YScAl2O6 in #148 by RPA@r2SCAN → formation energy -3.48 eV atom⁻¹